First-principles data

At the r2SCAN+SOC level, a neutral missing zinc atom (next to 1 Y, 6 Zn and 7 Zr) in orthorhombic YZr$_{5}$Zn$_{6}$ [No. 71] (24-atom cell, chemical potentials of the pure elements) (remark: doubtful: it includes the strain energy of another functional's geometry) shows a formation energy of 1.90 eV.
At the PET-OMAD-S (machine-learned potential) level, the Vac_La⁰ defect in MgLaAu₄Zn₂ [R-3m] (32-atom simulation cell, with respect to the elemental phases) shows a formation energy of 3.66 eV.
At the r2SCAN+SOC level, the neutral nitrogen interstitial in orthorhombic Sr$_{2}$Au$_{3}$CuGa$_{4}$ [No. 21] (30-atom cell, chemical potentials of the pure elements) (remark: doubtful: it includes the strain energy of another functional's geometry) shows a formation energy of 0.59 eV.
At the MACE-MPA-0 (machine-learned potential) level, neutral interstitial cobalt in tetragonal Y$_{2}$CoNiB$_{2}$N$_{2}$ [No. 115] (32-atom cell, chemical potentials of the pure elements) (remark: doubtful) shows a formation energy of 4.10 eV.
According to r2SCAN+rVV10, the neutral hydrogen interstitial in rhombohedral Ta$_{4}$VCrC$_{4}$ [No. 166] (40-atom cell, chemical potentials of the pure elements) has a formation energy of -0.06 eV.
According to HSE06, a neutral missing phosphorus atom (site 5 of 7) in monoclinic Ga$_{4}$B$_{3}$P$_{7}$ [No. 8] (42-atom cell, chemical potentials of the pure elements) (remark: doubtful: it includes the strain energy of another functional's geometry) has a formation energy of 3.15 eV.
At the r²SCAN level, a neutral missing zinc atom (6-fold site) in monoclinic MgZn$_{3}$Sn$_{2}$O$_{8}$ [No. 12] (28-atom cell, chemical potentials of the pure elements) shows a formation energy of 6.20 eV.
At the PET-MAD-S 1.6 (machine-learned potential) level, neutral antisite gallium on the yttrium sublattice (next to 1 O) in monoclinic Y$_{4}$AuGaO [No. 11] (28-atom cell, chemical potentials of the pure elements) shows a formation energy of 0.97 eV.